Calculated properties

## amorphous In-Zn oxide (In:Zn = 1:5), O atom (bonded to 1 In and 3 Zn at 2.01 to 2.19 Å), defect-free, quenched sample 4
HSE06 on r2SCAN geometries results
remark: such values missed their lab check; a learned potential made the glass
quadrupole coupling C_Q of ¹⁷O: -4.36 MHz

## V_O in amorphous In-Ga-Zn-O (In:Ga:Zn = 1:4:1 at. ratio), 174-atom sample no. 5
HSE06 (relaxed in HSE06) + transition-state theory with r2SCAN prefactors results
remark: a learned potential made the glass; not checked against measurements
log10 of the diffusivity's Arrhenius prefactor in cm²/s (charge +2, 100 to 400 °C): -1.0

## amorphous InGaZnO$_{4}$ generated with a cooling rate of 270 K/ps, O atom (bonded to 2 In, 1 Ga and 1 Zn; 3.98 Å from the defect) at an O vacancy holding one H (charge -1; as H on metal; the missing O was bonded to 1 In, 1 Ga and 2 Zn; nearest metals Ga at 1.7 Å, Zn at 1.9 Å, In at 2.1 Å, Zn at 2.2 Å and Zn at 3.4 Å)
HSE06 on r2SCAN geometries results
remark: such values missed their lab check; a learned potential made the glass; metals trap two of the electrons, and in HSE06 such forms are almost never as stable as charge +1; the sign means little, as η is near 1
quadrupole coupling C_Q of ¹⁷O: 2.96 MHz

## WF$_{6}$ adsorbed on bare tetragonal SrTiO$_{3}$(001) with TiO$_{2}$ termination, coverage 0.83 per nm², intact
HSE06-D3//r2SCAN+rVV10 results
remark: not checked against measurements; the real surface's reconstruction is left out; at best metastable, as a reacted form is lower in r2SCAN+rVV10
adsorption energy (negative if bound): -2.64 eV

## monoclinic HfO2 [P21/c], Zr on Hf's site next to Zr on Hf's site, net spin 0 μB at charge 0 and 1 μB at charge -1
r2SCAN + one-dimensional multiphonon theory with HSE06 coupling results
remark: one charge would lose its carrier to a band; from an extrapolated curve; such values missed their lab check badly, and real capture can be far faster
direct multiphonon capture cross-section at 300 K (electron capture at charge 0): 8.7e-17 cm²

## the gas-phase protolysis SiH(CH3)3 + CH3SH → Si(CH3)3(SCH3) + H2
transition-state theory with Eckart tunneling on CCSD(T)//ωB97X-D3(BJ) results
remark: the same calculation in ωB97M-V missed its lab check on rates
log10 of the rate constant in cm³ molecule⁻¹ s⁻¹ (100 °C, high-pressure limit): -41.0
log10 of the rate constant in cm³ molecule⁻¹ s⁻¹ (200 °C, high-pressure limit): -35.4
log10 of the rate constant in cm³ molecule⁻¹ s⁻¹ (300 °C, high-pressure limit): -31.6
log10 of the rate constant in cm³ molecule⁻¹ s⁻¹ (400 °C, high-pressure limit): -29.0

## diamond-cubic Ge [Fd-3m, No. 227], complex formed by a substitutional C dopant and H in an interstitial position (C$_{Ge}$–H$_{i}$), at the measured lattice, charge 0, spin 1/2, about C3v symmetry
HSE06 results
net spin on all the C atoms: 0.07 electrons
net spin on all the Ge atoms: 0.80 electrons
net spin on all the H atoms: 0.14 electrons

## reaction Rh(EtCp)(chd)* → Rh(chd)* + (EtCp)* on Rh(111) precovered with 5.7 NH per nm², 1.57 nm² cell, chd: 1,3-cyclohexadiene
RPBE//rev-vdW-DF2 results
remark: the clean surface's value is doubtful; DFT didn't follow the whole path; it binds differently on the clean surface
energy of the transition state less that on the clean surface, both relative to the gas: 1.90 eV

## NO bound to the Si-terminated (210) face of HfSi (unit cell with b < c < a)
detailed balance with unit sticking on r2SCAN+rVV10//rev-vdW-DF2 results
remark: the same calculation in rev-vdW-DF2 missed its lab check on binding energies
log10 of the desorption rate constant in s⁻¹ (200 °C): -18.4
log10 of the desorption rate constant in s⁻¹ (300 °C): -12.2
log10 of the desorption rate constant in s⁻¹ (400 °C): -7.9

## interstitial H in amorphous In-Ga-Zn oxide (In:Ga:Zn = 3:1:1), mean over samples, Fermi level at the conduction band minimum, against ½H2
r2SCAN results
remark: a learned potential made the glass; the activation energy is too high, to judge by measurements
lowest formation energy plus long-range migration barrier (charge +1): -0.18 eV

## amorphous In-Ga-O with In:Ga = 1:5, In atom (bonded to 6 O; 3.53 Å from the defect) at an O vacancy (charge 0; the missing O was bonded to 3 Ga; nearest metals Ga at 1.4 Å, Ga at 1.8 Å, Ga at 2.2 Å, Ga at 3.4 Å and Ga at 3.4 Å)
LAK on r2SCAN geometries results
remark: such values missed their lab check, which had only other elements; a learned potential made the glass
quadrupole coupling C_Q of ¹¹⁵In: 236 MHz

## amorphous In-Zn-O with In:Zn = 2:1, In atom (bonded to 5 O; to 6 O without the defect; 2.57 Å from the defect) at interstitial H (charge +1; as a hydroxyl; nearest metals Zn at 2.5 Å, In at 2.6 Å, In at 2.7 Å, In at 3.1 Å and Zn at 3.1 Å)
HSE06 on r2SCAN geometries results
remark: such values missed their lab check, which had only other elements; a learned potential made the glass; includes a lasting rearrangement of the glass
quadrupole coupling C_Q of ¹¹⁵In: -197 MHz

## amorphous In-Ga-Zn-O (In:Ga:Zn = 3:2:1), In atom (neighbours O at 2.10, 2.13, 2.14 and 2.34 Å; H at 1.77 Å; nearest metal Zn at 2.93 Å; 1.77 Å from the defect) at an O vacancy holding one H (charge -1; as H on metal; the missing O was bonded to 2 In, 1 Ga and 1 Zn; nearest metals Ga at 1.6 Å, In at 2.1 Å, In at 2.2 Å, Zn at 2.9 Å and Zn at 3.0 Å)
r2SCAN results
remark: such values missed their lab check, which had only other elements; a learned potential made the glass; it may ionize in a larger cell; metals trap two of the electrons, and in HSE06 such forms are almost never as stable as charge +1; the sign means little, as η is near 1
quadrupole coupling C_Q of ¹¹⁵In: 377 MHz
field-gradient asymmetry η: 0.99

## 2H-AlN, complex formed by a Sc dopant on an Al site and a Sc dopant on an Al site (Sc$_{Al}$–Sc$_{Al}$), in its lowest form at each charge
r2SCAN results
remark: not checked against measurements
relaxation volume (charge -1, Fermi level at the valence band top): 16.5 Å³
relaxation volume (charge -1, Fermi level at the conduction band bottom): 9.7 Å³
slope of the formation energy with tensile biaxial strain in the (001) plane (charge -1, Fermi level at the valence band top): -454 meV/%
slope of the formation energy with tensile strain under uniaxial stress along [100] (charge -1, Fermi level at the valence band top, minimum over orientations): -170 meV/%
slope of the formation energy with tensile strain under uniaxial stress along [100] (charge -1, Fermi level at the valence band top, maximum over orientations): -146 meV/%

## BiSbTe$_{3}$ [P2/m, No. 10], N dopant on a Te site (N$_{Te}$), an ordered alloy, on the 2n site with 1 Sb + 2 Bi neighbours at a mean 3.04 Å
HSE06 results
remark: this method missed its lab check
highest stable charge: 0.00 e
lowest stable charge: -1 e

## B on Ru's site in amorphous Ru50Zr50, mean over sites
r2SCAN results
remark: not checked against measurements; a learned potential made the glass
substitution energy (against bulk B and bulk Ru): 0.29 eV